Task: estimate the DD-r2SCAN + one-dimensional multiphonon theory with HSE06 coupling result for the Ba(Hf)-F(O) complex in baddeleyite-type hafnium(IV) oxide (3-fold Hf-coordinated O site, mean distance 2.08 Å, total magnetic moment 1 μB for q = +2 and 0 μB for q = +1) (remark: the host also self-traps holes; from an extrapolated curve; such values missed their lab check badly, and real capture can be far faster).
Answer: direct multiphonon capture cross-section at 300 K (hole capture at charge +1) 1.5e-16 cm²